luzonite Ga0.75Al0.25As, Ta_Ga defect, ordered phase of the alloy | r2SCAN meta-GGA | Ta–As nearest-neighbour bond length for charge +1 2.52 Å | off-center displacement of Ta (charge state +1) 0.02 Å | Ta–As nearest-neighbour bond length for charge 0 2.54 Å | off-center displacement of Ta (charge state 0) 0.01 Å